Formula & Space group & Theory & Calculated minimum direct energy gap [eV] & Calculated electronic band gap E$_g$ with SOC included [eV] \\
\hline
Ca$_3$In$_4$Ga$_2$As$_6$ & C2/m & HSE & 0.29 & 0.26 \\
Li2Mo2O7 & Cmc21 & HSE & 2.84 & 2.84 \\
ZnTeO4 & Pbcn & HSE & 2.49 & 2.49 \\
SrZnOS & P63mc & HSE & 3.88 & 3.85 \\